DFT results

According to r²SCAN, CuCrHfS4 in Imma has a modulus of the Cr atomic spin moment with SO coupling of 2.76 μB.